{"compound": "GaPt6Sr2B", "space_group": "No. 166", "method": "DFT (r2SCAN)", "formation energy from the elements [eV/atom]": -0.79}
{"compound": "PdMgDy", "space_group": "No. 189", "method": "DFT (r2SCAN)", "formation energy from the elements [eV/atom]": -0.70}